Simulation summary

PET-OMAD-S (machine-learned potential) predicts that Cd3Ag3Al2 (P-62m) has a lowest zone-center optical phonon frequency (negative if imaginary) of -43.51 cm^-1. PET-OMat-S (machine-learned potential) predicts that LaSc2InN4 (Pmmm) has a lowest zone-center optical phonon frequency (negative if imaginary) of -228.2 cm^-1. PET-OMat-S (machine-learned potential) predicts that BePb3S4 (C2/m) has a lowest zone-center optical phonon frequency (negative if imaginary) of 30.92 cm^-1. optB88-vdW predicts that fluorite-type NiSi2 (uniaxial [110] strain of +1%) has a lowest zone-center optical phonon frequency (negative if imaginary) of 278.1 cm^-1. HSE06 predicts that Ti2AgZnGa2 (P-6m2) (P = 12 GPa) has a lowest zone-center optical phonon frequency (negative if imaginary) of 57.06 cm^-1. PET-OMAD-S (machine-learned potential) gives BeGa2SiN4 (I-42m) a lowest zone-center optical phonon frequency (negative if imaginary) of 212.9 cm^-1, a lattice thermal conductivity at 300 K, averaged over x, y and z of 84.10 W m-1 K-1, a 300 K lattice thermal conductivity (LTC) transverse to the c axis of 87.90 W m-1 K-1, a lattice thermal conductivity in the c direction at 300 K of 76.50 W m-1 K-1 and an average κL at 300 K (isotopically pure) of 91.67 W m-1 K-1. r2SCAN+D3(BJ) predicts that 1T-HfSe2 (P-3m1) (+2.4% shear strain between [1-100] and [11-20]) has a lowest zone-center optical phonon frequency (negative if imaginary) of 103.6 cm^-1, a lattice thermal conductivity at 300 K, averaged over x, y and z of 8.614 W m-1 K-1, a 300 K lattice thermal conductivity (LTC) transverse to the c axis of 11.82 W m-1 K-1, a lattice thermal conductivity in the c direction at 300 K of 2.203 W m-1 K-1 and an average κL at 300 K (isotopically pure) of 8.707 W m-1 K-1. PBEsol predicts that TaRuCo (P63/mmc) (at 9 GPa) has a lowest zone-center optical phonon frequency (negative if imaginary) of 93.21 cm^-1.